First-principles data

Calculations on a neutral missing Ag atom (V(Ag)) (14-fold site) in Mg4Au2Ag3 (No. 164) (36-atom supercell) with r²SCAN+D3(BJ)-ATM+SOC yield a density of states within about 0.4 eV of the Fermi level of 0.272 states/eV per atom. Calculations on Ga-site Hg (Hg(Ga)) (10-fold site) in La3Ga3Al8 (No. 71) (1/9 substitution) with r2SCAN yield a density of states within about 0.4 eV of the Fermi level of 0.307 states/eV per atom. Calculations on Zr3V2C5 (No. 166) with mBEEF yield a density of states within about 0.4 eV of the Fermi level of 0.347 states/eV per atom. Calculations on P substituting for N (site 4 of 5) in Al2B5N5As2 (R3m) (20% P) with r2SCAN yield a density of states within about 0.4 eV of the Fermi level of 0.087 states/eV per atom. Calculations on Ga-site Si (Si(Ga)) (6-fold site) in Ca3Cu2Ga9 (No. 71) (2.78% Si doping) with r²SCAN+SOC yield a density of states within about 0.4 eV of the Fermi level of 0.264 states/eV per atom. Calculations on Fe6SiGe2 (No. 157) with MS-B86bl yield a density of states within about 0.4 eV of the Fermi level of 0.492 states/eV per atom, a spin polarisation near the Fermi level of -62.28 % and a largest spin moment on one atom of 2.485 μB. With OFR2, we obtain for Y-site Ta (Ta(Y)) (next to 12 Si) in Y2RhSi3 (No. 194) (1/8 substitution) a density of states within about 0.4 eV of the Fermi level of 0.308 states/eV per atom. With HSE06, we obtain for Na2CoS2 (No. 72) a density of states within about 0.4 eV of the Fermi level of 0.000 states/eV per atom and a largest spin moment on one atom of 2.454 μB. With PBEsol, we obtain for Te-site Se (Se(Te)) (site 1 of 2) in Sn5Te6 (No. 12) (1/18 substitution) a density of states within about 0.4 eV of the Fermi level of 0.482 states/eV per atom. With PBEsol, we obtain for a neutral Sc-on-Cu antisite (Sc(Cu)) in ScCuZnAl (No. 216) (32-atom supercell) a density of states within about 0.4 eV of the Fermi level of 0.418 states/eV per atom. With HSE06, we obtain for Ca8Pt5Au (No. 82) a density of states within about 0.4 eV of the Fermi level of 0.337 states/eV per atom. With PBEsol, we obtain for La4Rh4InGa (No. 12) a density of states within about 0.4 eV of the Fermi level of 0.746 states/eV per atom. Calculations on a neutral missing Ti atom (V(Ti)) (site 1 of 2) in Ti2NAs (No. 160) (28-atom supercell) with HISS yield a density of states within about 0.4 eV of the Fermi level of 0.294 states/eV per atom. Calculations on a neutral missing Zr atom (V(Zr)) (11-fold site) in Zr6ZnSb2 (No. 157) (27-atom supercell) with PBEsol yield a density of states within about 0.4 eV of the Fermi level of 0.904 states/eV per atom. Calculations on Ta substituting for Zr in ZrTiVN3 (P3m1) (1 in 4) with LDA (remark: doubtful: the cells may differ in a second way, such as a distortion that only some of them made, so their differences needn't come from the stated change) yield a density of states within about 0.4 eV of the Fermi level of 0.471 states/eV per atom. With BEEF-vdW, we obtain for a neutral Sb-on-Ti antisite (site 1 of 2) in Ti4SiC2Sb (P-6m2) (32-atom cell) a density of states within about 0.4 eV of the Fermi level of 0.537 states/eV per atom. With PBEsol, we obtain for Au2Ag7 (No. 189) a density of states within about 0.4 eV of the Fermi level of 0.279 states/eV per atom. With r2SCAN, we obtain for Zr-site Hf (Hf(Zr)) in ZrCuAl (No. 74) (12.5% Hf doping) a density of states within about 0.4 eV of the Fermi level of 0.903 states/eV per atom. Calculations on Ti3NbCo4Si4 (No. 6) with PBEsol yield a density of states within about 0.4 eV of the Fermi level of 0.654 states/eV per atom and an energy of mixing from NbCoSi and TiCoSi in the R-3m structure of -1.554 meV/atom. Calculations on a neutral missing Al atom (V(Al)) (site 4 of 5) in ZnGa3Al12 (No. 123) (32-atom supercell) with SOGGA yield a density of states within about 0.4 eV of the Fermi level of 0.406 states/eV per atom. Calculations on Sc7Hf2 (No. 162) with r2SCAN yield a density of states within about 0.4 eV of the Fermi level of 1.491 states/eV per atom. With SCAN+rVV10, we obtain for HfZr3N (No. 221) a density of states within about 0.4 eV of the Fermi level of 0.824 states/eV per atom. Calculations on Al (Fm-3m) with PBEsol yield a density of states within about 0.4 eV of the Fermi level of 0.392 states/eV per atom. With r2SCAN, we obtain for Ti-site Ag (Ag(Ti)) in rock-salt TiC (No. 225) (1/16 substitution) a density of states within about 0.4 eV of the Fermi level of 0.183 states/eV per atom. Calculations on a neutral Pd-on-Mn antisite (Pd(Mn)) in L12 MnPd3 (No. 221) (32-atom supercell) with MVS yield a density of states within about 0.4 eV of the Fermi level of 0.762 states/eV per atom and a largest spin moment on one atom of 4.199 μB. With mBEEF, we obtain for FeCo2 (No. 160) a density of states within about 0.4 eV of the Fermi level of 0.674 states/eV per atom, a spin polarisation near the Fermi level of -62.03 % and a largest spin moment on one atom of 3.045 μB. With HSE06, we obtain for SrCu2Al3 (No. 63) a density of states within about 0.4 eV of the Fermi level of 0.177 states/eV per atom. With r2SCAN, we obtain for Pt-site Cd (Cd(Pt)) in L12-ordered CoPt3 (1/24 substitution) a density of states within about 0.4 eV of the Fermi level of 0.755 states/eV per atom, a spin polarisation near the Fermi level of -22.46 %, a net spin moment of the cell of 22.57 μB and a largest spin moment on one atom of 2.213 μB. Calculations on a neutral Co-on-Ru antisite (Co(Ru)) in MnRuCoSn (No. 216) (32-atom supercell) with PBEsol yield a density of states within about 0.4 eV of the Fermi level of 0.719 states/eV per atom, a spin polarisation near the Fermi level of 60.66 %, a net spin moment of the cell of 33.68 μB and a largest spin moment on one atom of 3.238 μB. Calculations on a neutral missing In atom (V(In)) (8-fold site) in Mg2RhIn3 (No. 51) (24-atom supercell) with r2SCAN yield a density of states within about 0.4 eV of the Fermi level of 0.398 states/eV per atom. Calculations on the neutral Zn self-interstitial (Zn(i)) in SrZn4Si3 (No. 123) (32-atom supercell) with PBEsol yield a density of states within about 0.4 eV of the Fermi level of 0.221 states/eV per atom. With PBEsol, we obtain for Rb-site Ba (Ba(Rb)) in Cs3RbK2Bi2 (No. 156) (1/4 substitution) a density of states within about 0.4 eV of the Fermi level of 0.277 states/eV per atom.